DFT results

Q: What does HSE06 on r2SCAN geometries give for an O atom (bonded to 3 In and 1 Ga; 3.48 Å from the defect) at interstitial H (charge +1; as a hydroxyl; nearest metals In at 2.5 Å, In at 2.7 Å, Ga at 2.7 Å, In at 2.7 Å and In at 2.9 Å) in amorphous In-Ga oxide (In:Ga = 2:1) (remark: such values missed their lab check; a learned potential made the glass)?
A: The NQCC C_Q for ¹⁷O is 2.64 MHz.

Q: What does HSE06 give for the F–Mg complex (F_O–Mg_Al) in θ-Al2O3 [C2/m] (charge +1, spin 1/2, on the O site with 3 Al at a mean 1.83 Å and the Al site with 6 O at a mean 1.93 Å, about C1 symmetry, nucleus: Al with 6 O at 1.87 to 1.98 Å, 1.98 Å from the atom with the most spin) (remark: HSE06, which gave the structure, may spread the hole too far; the isotropic part lacks core polarization)?
A: The ²⁷Al principal hyperfine constant Aii (smallest in magnitude) is -13.0 MHz, the principal ²⁷Al hyperfine coupling of second-largest magnitude is -16.0 MHz and the largest-magnitude principal component of A(²⁷Al) is -16.0 MHz.

Task: estimate the B3LYP-D4/C-PCM with 12 explicit outer waters result for the aqueous species Co(SO4)2(H2O)4⁻ (octahedral, singlet, ligand bound by 2 sulfuryl O; ligand, in any protonation state: sulfate).
Answer: mean r(Co–O) to the ligand's sulfuryl O 1.902 Å, average Co–Ow bond distance 1.925 Å, count of donated hydrogen bonds to outer-sphere water 4 and nHB accepted from outer-shell waters 9

Task: estimate the PBEsol result for a-Mo48Si12O40 (amorphized by a melt-quench cycle) (remark: its elements have begun to separate, so it may depend on the cell's size; a learned potential made the glass).
Answer: Si–Si distance of closest approach 2.38 Å, separation of the closest Si–O pair 1.58 Å, separation of the closest Si–Mo pair 2.37 Å, O–O distance of closest approach 2.29 Å, separation of the closest O–Mo pair 1.89 Å and Mo–Mo distance of closest approach 2.27 Å

Q: What does PBEsol on r2SCAN geometries give for K interstitial in a-Ni60Nb40 (largest interstitial voids as initial sites, relaxed, arithmetic mean over sites) (remark: the same calculation in r2SCAN missed its lab check; a learned potential made the glass; single hops understate the barrier to diffusion)?
A: The single-hop diffusion barrier, easiest hop is 1.62 eV.

Task: estimate the transition-state theory on RPBE with PBEsol's prefactor result for a Pd adatom on Rh(110) (remark: the same calculation in r2SCAN+rVV10 missed its lab check on barriers).
Answer: hopping rate per path in the second easiest direction at 25 °C 1.1e-06 s⁻¹, hopping rate per path in the second easiest direction at 100 °C 0.0051 s⁻¹, hopping rate per path in the second easiest direction at 250 °C 80 s⁻¹ and hopping rate per path in the second easiest direction at 400 °C 17000 s⁻¹

Task: estimate the LAK on r2SCAN geometries result for an O atom (bonded to 1 In and 2 Ga; 2.38 Å from the defect) at interstitial H (charge -1; as H on metal; nearest metals Ga at 1.5 Å, Ga at 2.8 Å, Ga at 3.0 Å, Ga at 3.3 Å and In at 3.4 Å) in a-InGaO (In:Ga = 1:2) (remark: such values missed their lab check; a learned potential made the glass; usually not the lowest form at this charge).
Answer: NQCC C_Q for ¹⁷O 5.07 MHz

Task: estimate the optB88-vdW//rev-vdW-DF2 result for MoOI4* dissociation to MoOI3* and I* on Mo/Si-terminated t-MoSi2(110) (remark: the same calculation in rev-vdW-DF2 missed its lab check).
Answer: transition-state energy relative to the adsorbed reactant 0.12 eV and apparent activation energy relative to the gas-phase reactant -6.28 eV

Q: What does r2SCAN+rVV10 give for pyridine adsorbed on GaAs(110), with one OH on each top Ga and one H on each top As (molecular adsorbate, areal density 0.74 nm⁻²) (remark: the surface is metastable, as it has a lower form)?
A: The deformation energy of the surface is 0.09 eV, the adsorbate strain energy (distortion/interaction analysis) is 0.01 eV, the adsorbate-surface interaction energy relative to the deformed fragments is -0.84 eV and the ΔEc,nl on adsorption (nonlocal dispersion term) is -0.29 eV.

Q: What does rev-vdW-DF2 give for the AlCl adsorbate on the Al/Ru-terminated RuAl(110) facet (remark: this method missed its lab check on binding energies)?
A: The harmonic Gibbs free energy of adsorption at 10 Pa and 200 °C is -1.83 eV, the harmonic Gibbs free energy of adsorption at 10 Pa and 300 °C is -1.60 eV and the harmonic Gibbs free energy of adsorption at 10 Pa and 400 °C is -1.37 eV.

Q: What does HSE06 give for the Si–vacancy complex (Si_Ga–V_Ga) in InGaZnO4 [P2/m] (cation-ordered cell, M = 1 μB at charge +1, M = 0 μB at charge 0) (remark: one charge is never the lowest (negative U); such energies were too low in their lab check)?
A: The optical ionization energy (vertical) for electron detrapping from charge 0 is 2.77 eV and the vertical luminescence energy for valence-band hole capture, initial defect charge 0 is 0.25 eV.

Q: What does HSE06 + one-dimensional multiphonon theory give for the C–Sb complex (C_Si–Sb_Si) in diamond cubic Si [Fd-3m] (total spin moment of 0 μB in the +1 charge state and 1 μB in the 0 charge state) (remark: the pair isn't bound at some charges; from an extrapolated curve; such values missed their lab check badly, and real capture can be far faster)?
A: The direct multiphonon hole capture cross-section at room temperature, charge state 0 is 8.3e-17 cm², the direct multiphonon hole capture cross-section at 150 K, charge state 0 is 1.4e-17 cm², the direct multiphonon hole capture cross-section at 450 K, charge state 0 is 1.7e-16 cm², the direct multiphonon rate coefficient for hole capture at room temperature into the defect with initial charge q = 0 is 1.3e-09 cm³/s and the apparent activation energy Eσ for hole capture at charge 0, from the cross-section near 300 K is 0.06 eV.

Q: What does RPBE//rev-vdW-DF2 give for an adlayer of MoO3 on Mo(321) (1.11 nm² cell) (remark: not checked against measurements)?
A: The ΔE_ads per adsorbate (mean, 0.9 nm^-2, negative = exothermic) is -5.88 eV, the ΔE_ads per adsorbate (mean, 3.6 nm^-2, negative = exothermic) is -5.72 eV, the ΔE_ads per adsorbate (mean, 7.2 nm^-2, negative = exothermic) is -3.96 eV and the ΔE_ads per adsorbate (mean, 8.1 nm^-2, negative = exothermic) is -3.55 eV.

Task: estimate the r2SCAN result for Si segregated to the coincidence interface between Ir(111) and TiN(001) (area per solute 1.02 nm², supercell with 16:11 surface cells, rotation angle 4.3°, in-plane strains in TiN of 3.6% and 0.3%) (remark: this method missed its lab check; an idealized interface, with no sites tried inside the TiN).
Answer: Rice-Wang strengthening energy per solute atom (positive = strengthening, negative = embrittling), solute remaining on the Ir surface -0.41 eV and solute-induced change in work of separation, with the solute on the Ir side after fracture -0.06 J m-2

Q: What does HSE06 + transition-state theory with r2SCAN prefactors give for an O vacancy holding one H in amorphous In-Ga-Sn-Zn oxide (In:Ga:Sn:Zn = 2:1:1:2) (mean over sites) (remark: a learned potential made the glass; not checked against measurements)?
A: The log₁₀ Γ (Γ in s⁻¹), minimum-barrier H hop between metal sites, charge +1, T = 100 °C is -6.5, the log₁₀ Γ (Γ in s⁻¹), minimum-barrier H hop between metal sites, charge +1, T = 250 °C is -0.7 and the log₁₀ Γ (Γ in s⁻¹), minimum-barrier H hop between metal sites, charge +1, T = 400 °C is 2.5.

Task: estimate the r2SCAN result for a Zn atom (bonded to 4 O at 1.91 to 2.12 Å) in amorphous phase of In-Ga-Zn-O with 2:1:1 cation stoichiometry (melt-quench model no. 8, without defects) (remark: such values missed their lab check; a learned potential made the glass; the sign means little, as η is near 1).
Answer: ⁶⁷Zn NMR quadrupolar coupling parameter C_Q -22.3 MHz and asymmetry parameter of the nuclear quadrupole interaction 0.94

Task: estimate the r2SCAN result for (V_O + H) near the interface of β-Ga2O3(-201) with overlying amorphous SiO2 (distance into β-Ga2O3 from interface 1: 1.0 Å) (remark: one site in one model; the passivant doesn't stay bonded at the defect; its depth differs with its charge; not checked against measurements).
Answer: H binding energy at fixed charge state q = +1 (free-atom reference, positive = bound) 4.35 eV and binding energy (positive if bound) relative to a free H atom (Fermi level at the CBM of β-Ga2O3) 2.74 eV

Task: estimate the HSE06 on r2SCAN geometries result for an In atom (bonded to 6 O; 2.71 Å from the defect) at interstitial H (charge +1; as a hydroxyl; nearest metals Zn at 2.4 Å, In at 2.6 Å, In at 2.7 Å, In at 3.0 Å and In at 3.1 Å) in a-InZnO (In:Zn = 5:1) (remark: such values missed their lab check, which had only other elements; a learned potential made the glass).
Answer: C_Q (e²qQ/h) of ¹¹⁵In 202 MHz

Task: estimate the HSE06 result for the N–vacancy complex (N_O–V_Zn) in B4 ZnO (total spin moment of 1 μB in the 0 charge state and 2 μB in the -1 charge state, with a metastable structure in the 0 charge state) (remark: one charge is never the lowest (negative U); may be a broken-symmetry spin state; such values missed their lab check).
Answer: Franck–Condon relaxation energy in charge state 0 after a vertical transition from charge state -1 0.56 eV, Huang-Rhys parameter for charge state 0, from the relaxed geometry of charge state -1 17, energy of the effective phonon mode at charge 0, 1D configuration coordinate for the 0/-1 transition 24 meV, Franck–Condon relaxation energy in charge state -1 after a vertical transition from charge state 0 0.86 eV, Huang-Rhys parameter for charge state -1, from the relaxed geometry of charge state 0 24 and energy of the effective phonon mode at charge -1, 1D configuration coordinate for the 0/-1 transition 31 meV

Task: estimate the HSE06 ΔSCF on r2SCAN geometries result for an In atom (neighbours O at 2.10, 2.13, 2.14 and 2.18 Å; H at 1.92 Å; nearest metal In at 3.16 Å; 1.92 Å from the defect) at an O vacancy holding one H (charge +1; as H on metal; the missing O was bonded to 3 In and 1 Zn; nearest metals In at 2.2 Å, In at 2.3 Å, Zn at 2.5 Å, In at 2.6 Å and Ga at 3.3 Å) in amorphous phase of In-Ga-Zn-O with 4:1:1 cation stoichiometry (remark: not checked against measurements; a learned potential made the glass; without the cell's charged background, about 0.2 eV higher per unit of positive charge).
Answer: In 3d BE shift vs. mean In BE of the defect-free film 0.36 eV

Q: What does rev-vdW-DF2//r2SCAN+rVV10 give for the ligand transfer F* + SiCl3(CH3) → Cl* + SiFCl2(CH3), which hands Cl to a top In atom (originally bonded to 3 O and 3 F) on In2O3(111) (bixbyite, Ia-3, fluorinated surface, 3.4 F/nm²) (1.78 nm² supercell) (remark: not checked against measurements; the reagent may bind far more strongly at the surface's O)?
A: The adsorption energy before reaction (negative if bound) is -0.37 eV.

Q: What does r2SCAN give for the vacancy–H complex (V_Ge–H_i) in hexagonal GeO2 (charge state -3) (remark: such values missed their lab check; an unsure alignment)?
A: The oxygen 1s initial-state core-level shift (CLS) in binding energy with respect to the pristine crystal, for the one atom with the highest value among 3 inequivalent types 4.8 Å from the center of the defect is -1.79 eV.

Q: What does r2SCAN+rVV10 give for an N atom (in C10H31N5Ta; bonded to 2 C and Ta; one of 4 alike) of reacted Ta(NMe2)5 (turned into C10H31N5Ta (with H from the slab, on O)) on hydroxylated (-111) surface of monoclinic ZrO2 with 4.5 bridging OH groups per nm² (coverage 0.75 × 10¹⁴ cm⁻²) (remark: other products may be lower)?
A: The internuclear distance of the nitrogen-carbon bond is 1.45 Å, the internuclear distance of the nitrogen-tantalum bond is 2.00 Å and the vertical offset Δz from the highest non-H atom of the pre-adsorption surface is 2.8 Å.

Q: What does LAK on r2SCAN geometries give for the monoclinic β polymorph of Ga2O3 (C2/m) with O-site I doping (site fraction 5.56%, dopant density 3.2×10²¹/cm³) (dopants neutral and periodically arranged, site beside 3 Ga, 1 of which tetrahedral, cell fixed at undoped r2SCAN, no SOC) (remark: not checked against measurements)?
A: The Fermi energy referenced to the CBM (RBA, dopant-free host, same electron density) is 1.880 eV and the density of states at the Fermi energy for a rigid-band model of the pristine host with equal electron density is 3.6e+21 per eV per cm³.